crystal  symmetry  functional  result
Ca2InPd5Zn2  P4/mbm, No. 127  r2SCAN  electric field gradient (EFG) V_zz at calcium nuclei -1.44 ×10²¹ V/m²; asymmetry parameter η of the Ca EFG tensor 0.81; magnitude of e²qQ/h at the Ca site 1.42 MHz; highest nuclear quadrupole resonance frequency of calcium 0.282 MHz; electric field gradient (EFG) V_zz at zinc nuclei -5.12 ×10²¹ V/m²; asymmetry parameter η of the Zn EFG tensor 0.09
Pd4Cu2Ag3  C2/m  r2SCAN  NN Pd–Cu separation 2.72 Å; NN Pd–Ag separation 2.73 Å
Bi2CuPd9  P4/mmm, No. 123  r2SCAN  occupation n_6p per Bi atom 2.9; E_F-referenced center of mass of the occupied Bi 6p partial DOS -4.52 eV
CuInMn2Se4  I-42m, No. 121  r2SCAN+rVV10  bulk modulus B 59 GPa
AuZn5  Cm  r2SCAN  calculated band gap in the presence of spin-orbit coupling 0.00 eV
C12H12Eu2O16  P-1, No. 2  r2SCAN+rVV10  bulk modulus B 35 GPa
Cl6NaPu  P-31m, No. 162  r2SCAN+rVV10  V/N 29.9 Å³/atom
K3PaPu3Se8  R-3m, No. 166  r2SCAN+rVV10 shifted to the HSE06 gap  calculated absorption onset relative to the band gap 0.00 eV; E_onset (direct absorption, α = 10/μm) 2.08 eV; coefficient of direct absorption for 589 nm light 13 per μm; ideal solar cell efficiency η (thickness L = 0.5 μm, direct absorption) 21.0 %
CdSe2Zn  Pmn21, No. 31  r2SCAN+rVV10  energy separation between the two highest valence bands 0.06 eV
barium divanadate  C2/m, No. 12  r2SCAN  occupation n_5p per Ba atom 5.9; occupied Ba 5p band center relative to the valence band maximum -9.98 eV; occupation n_3d per V atom 3.0; occupied V 3d band center relative to the valence band maximum -2.73 eV; occupation n_2p per O atom 4.9; occupied O 2p band center relative to the valence band maximum -1.70 eV
ZrCu  Cm  r2SCAN  V/N 17.4 Å³/atom
As2Ca2Sr  P-3m1, No. 164  r2SCAN + SOC  VB spin splitting 0.00 meV; valence-band spin-splitting strength α_v 0.00 eV Å; spin splitting of the conduction band 0.00 meV; spin-splitting parameter α of the conduction band 0.00 eV Å
Rh3ScZn2  P-3m1, No. 164  r2SCAN  reflectance at a wavelength of 450 nm 48 %; reflectance at a wavelength of 550 nm 48 %; reflectance at a wavelength of 633 nm 56 %; reflectance at a wavelength of 650 nm 56 %
Cl9Cs3Pb2  P-3m1, No. 164  HSE06  calculated band gap E_g 0.00 eV
CFeLa  Fmmm, No. 69  r2SCAN+rVV10  largest spin magnetic moment in an atom-centered sphere 1.22 Bohr magnetons
Au3Nb13  Amm2, No. 38  r2SCAN  ΔE_f -0.07 eV atom⁻¹
NaO6RuSr3  R-3c, No. 167  r2SCAN  magnetization M 0.00 μ_B/atom
ScZr2Pt9  P4/mmm  r2SCAN  maximum ρλ over the transport axes 26.2 ×10⁻¹⁶ Ω m²
HfNbSn  I4/mmm, No. 139  r2SCAN  average Bader volume per Hf atom 17.0 Å3; average Bader volume per Nb atom 18.0 Å3; average Bader volume per Sn atom 27.6 Å3
EuAl2Se4  Cccm  r2SCAN+rVV10 shifted to the HSE06 gap  index of refraction along a at a wavelength of 589 nm 2.31; b-axis refractive index at 589 nm 2.24; refractive index along the c axis at 589 nm 2.24
CaCuS2TeY  Cmcm, No. 63  r2SCAN  Bader partial charge averaged over Ca sites 1.53 e; Bader partial charge averaged over Y sites 1.96 e; Bader partial charge averaged over Cu sites 0.23 e; Bader partial charge averaged over Te sites -1.09 e; Bader partial charge averaged over S sites -1.32 e
LaMg4Sr  F-43m, No. 216  r2SCAN  rigidity modulus 20.8 GPa; Young's modulus 51.4 GPa; lateral contraction ratio ν 0.24; density 3.01 g/cm³; modulus of hydrostatic compression 32.4 GPa; universal elastic anisotropy index 0.21
AlPd4Sb  Pnma, No. 62  r2SCAN  Pd 4d contribution to N(E_F) in states per eV per Pd atom 0.12; Al 3p contribution to N(E_F) in states per eV per Al atom 0.20; Sb 5s contribution to N(E_F) in states per eV per Sb atom 0.065; Sb 5p contribution to N(E_F) in states per eV per Sb atom 0.27
MgMn3Pt12  P4/mmm, No. 123  r2SCAN  magnetization M 0.84 μ_B/atom
NiPdTi2  Pm, No. 6  r2SCAN  maximum ρλ over the transport axes 17.4 ×10⁻¹⁶ Ω m²
BrCl3Cs2Sn  I4mm, No. 107  HSE06  calculated band gap E_g 1.98 eV
iron distannide  C2/m, No. 12  r2SCAN  calculated band gap E_g 0.00 eV
Mn2PdTe6  P-31m, No. 162  r2SCAN+rVV10  stiffness matrix element C11 86.0 GPa; stiffness matrix element C12 31.2 GPa; stiffness matrix element C13 27.4 GPa; stiffness matrix element C33 44.8 GPa; stiffness matrix element C44 13.2 GPa; stiffness matrix element C15 7.3 GPa
Ag2AsO6V  P-1, No. 2  r2SCAN  stiffness matrix element C11 108 GPa; stiffness matrix element C12 63.4 GPa; stiffness matrix element C13 39.2 GPa; stiffness matrix element C22 183 GPa; stiffness matrix element C23 42.7 GPa; stiffness matrix element C33 77.8 GPa
Br12HgMg5  C2/m, No. 12  r2SCAN+rVV10  distance to the convex hull 10 meV/atom; cohesive energy (E_coh) 3.04 eV atom⁻¹; density 4.37 g/cm³; formation enthalpy with spin-orbit coupling -1.501 eV atom⁻¹
Rb2Cr3MoF12  C2/m  r2SCAN+U  V/N 16.2 Å³/atom
Ga4MgSr2Zn3  P-4m2, No. 115  r2SCAN  NN Zn–Ga separation 2.52 Å; NN Mg–Ga separation 2.68 Å; NN Sr–Zn separation 3.32 Å